Calculated properties

Q: What does r2SCAN give for Mg:Hf0.5Zr0.5O2 in the antipolar Pbca phase, 3.12 cation% Mg, with compensating V_O on 1.56% of O sites (clamped to the polar phase's (111) plane at -2% biaxial strain, in its own lowest orientation, one quasi-random Zr16Hf15MgO63 cell) (remark: not checked against measurements)?
A: The smallest of the three pseudocubic lattice parameters is 4.998 Å, the bpc (apc ≤ bpc ≤ cpc) is 5.058 Å and the longest pseudocubic lattice constant is 5.212 Å.

Task: estimate the r2SCAN+rVV10 result for planar-constrained hexagonal h-GaN with 25% of the cations replaced by Zn and 25% by Si (stress-free, one quasi-random Ga24Zn12Si12N48 cell).
Answer: crystal volume per cation-sublattice site 21.27 Å3 and ratio of lattice constants c/a 1.426

Task: estimate the RPBE result for the aluminum arsenide AlAs [F-43m, no. 216] (in shear on (111) along [1-10], other stresses relaxed).
Answer: shear stress based on instantaneous area at a shear strain γ of 21% 5.52 GPa, shear stress based on instantaneous area at a shear strain γ of 24.5% 6.02 GPa, shear stress based on instantaneous area at a shear strain γ of 28% 6.34 GPa, shear stress based on instantaneous area at a shear strain γ of 31.5% 6.41 GPa and shear stress based on instantaneous area at a shear strain γ of 35% 6.26 GPa

Task: estimate the ωB97M-V/SMD//B3LYP-D4 with no outer waters result for the aqueous [Cu(C2H2O2S)(H2O)2]⁻ ion (distorted T-shaped, singlet, ligand bound by 1 thiol S; ligand, in any protonation state: thioglycolate).
Answer: IAO net charge q(Cu) 0.62 e, intrinsic atomic orbital charge on the thioglycolate ligand -1.63 e, mean IAO fragment charge per aquo ligand 0.00 e and most positive H atomic charge (IAO) 0.436 e

Task: estimate the PBE0-D3(BJ) result for gaseous SrCp2.
Answer: coordination bond length Sr-C, central atom to ligand 2.783 Å, intrinsic atomic orbital charge on the central Sr 1.91 e and net Bader charge on the Sr center 1.53 e

Q: What does r2SCAN give for the silicon-vacancy pair (Si_{Ga}–Vac_{O}) in indium gallium zinc oxide InGaZnO4 [P2/m, no. 10] (with its cations ordered, on the O site with 1 Ga + 3 In neighbours at a mean 2.15 Å, net spin 1 μB at charge +2 and 0 μB at charge +1, in a metastable form at charge +1) (remark: one charge is never the lowest (negative U); the pair isn't bound at some charges; from an extrapolated curve; such barriers missed their lab check, and real ones can be far lower)?
A: The electron capture barrier from Marcus theory (initial charge state +2) is 0.11 eV and the nonradiative hole capture barrier in the Marcus approximation, charge state +1 before capture is 0.44 eV.

Task: estimate the harmonic transition-state theory on rev-vdW-DF2 result for the conversion of adsorbed AlH(CH3)2 and adsorbed IrF6 into adsorbed AlH(CH3)2F and adsorbed IrF5 on Al/Ir-terminated IrAl(110) (remark: this method missed its lab check on barriers; a bond is so stretched that an adsorbate may be little more than its pieces; the surface itself rearranges; the barrier may be far too high, as the path may not begin at the reactant's lowest pose; the saddle is mainly another motion than the bond's breaking; further bonds break past the saddle).
Answer: log10 of the forward reaction rate per site in s⁻¹ at unit coverages and 200 °C 5.1, log10 of the forward reaction rate per site in s⁻¹ at unit coverages and 300 °C 6.3 and log10 of the forward reaction rate per site in s⁻¹ at unit coverages and 400 °C 7.2

Q: What does r2SCAN give for a phosphorus dopant on an aluminum site in theta-Al2Cu (remark: not checked against measurements)?
A: The relaxation volume is -1.3 Å3, the strain derivative of the formation energy under tensile biaxial strain in the (001) plane is 68 meV/% and the ∂E_form/∂ε for [100] uniaxial loading with free lateral relaxation, tensile strain positive is 22 meV/%.

Q: What does r2SCAN-D4/SMD//B3LYP-D4 give for the breaking of the silicon-silicon bond in SiH2(SiH3)-SiH3 (a molecular model of silicon) by the H2F3⁻ ion in water (3 further explicit waters, etchant at 1 mol/L, associative path) (remark: this method missed its lab check)?
A: The Gibbs free energy of activation ΔG‡ at 25 °C for the greatest climb from the reactants or any previously reached minimum is 97.1 kJ/mol and the log10 of the Eyring rate constant per bond (s⁻¹) at 25 °C and 1 M etchant is -4.2.

Task: estimate the transition-state theory on optB88-vdW//r2SCAN+rVV10 result for the reaction OH* + AcOH → OAc* + H2O (AcOH = acetic acid) on Cu native-oxide surrogate, Cu2O(100) with 5.6 bridging OH per square nanometer (1.43 nm² cell, gas at 10 Pa) (remark: r2SCAN+rVV10 missed its lab check on sticking probabilities).
Answer: common logarithm of the net per-site reaction rate in s⁻¹ at 150 °C, competition from other reactions ignored 3.7, common logarithm of the net per-site reaction rate in s⁻¹ at 250 °C, competition from other reactions ignored 3.0, common logarithm of the net per-site reaction rate in s⁻¹ at 350 °C, competition from other reactions ignored 2.4 and common logarithm of the net per-site reaction rate in s⁻¹ at 450 °C, competition from other reactions ignored 2.0

Q: What does r2SCAN-D4//PBE0-D3(BJ) give for the gas-phase reaction Ge(NEt2)2 → GeH(NEt2) + EtN=CHMe (remark: not checked against measurements)?
A: The one-step enthalpic barrier at 298 K is 117.0 kJ/mol.

Task: estimate the PBE0-D3(BJ)//ωB97X-D3(BJ) result for the gas-phase dissociative electron attachment e⁻ + MgCl(OMe) → MgCl + OCH3⁻ (remark: not checked against measurements).
Answer: thermodynamic threshold (T = 0 K) 2.36 eV

Task: estimate the PBEsol on rescaled r2SCAN geometries (VASP) result for B substituting for Ga at the (110) antiphase boundary in gallium arsenide GaAs [F-43m, no. 216] (after sliding sideways from the ideal structure, charge 0) (remark: not checked against measurements; the reference site may not be converged).
Answer: ΔE_seg (site adjacent to the fault plane, nearest position, negative = segregation favored) -0.198 eV

Q: What does PW6B95-D3(BJ)//ωB97X-D3(BJ) give for the gas-phase addition MoOF4 + BH3 → MoH(BH2O)F4 (remark: not checked against measurements)?
A: The enthalpy of the singlet transition state for step 1 of 2 relative to the separated reactants at 298 K is 3.7 kJ/mol.

Task: estimate the transition-state theory on optB88-vdW//r2SCAN+rVV10 result for dicarbonyl(cyclopentadienyl)(ethyl)ruthenium adsorbed on a full inhibitor layer of aniline (bound by aniline → C6H6N* + ½ H2; 1.9 per nm²), less one molecule per cell, on bare ruthenium(0001) (1.57 nm² cell, gas at 10 Pa) (remark: not checked against measurements; with estimated vibrations).
Answer: log10 θeq of the intact molecule at 250 °C, neglecting reactions 0.0

Task: estimate the PBEsol on r2SCAN+rVV10 geometries result for an isolated slab with 10 metal-atom layers built from bulk ferroelectric Pca21 Hf0.5Zr0.5O2 in the (110) orientation (polar axis c, Hf and Zr in alternate planes, bare) (remark: not checked against measurements).
Answer: E_surf (mean of both faces) 1.59 J m⁻², total energy relative to the bulk m-phase (P21/c) 422.0 meV per cation, bulk energy of the parent phase with respect to monoclinic P21/c bulk 55.8 meV per cation and absolute value of the vacuum-level discontinuity across the film 0.01 eV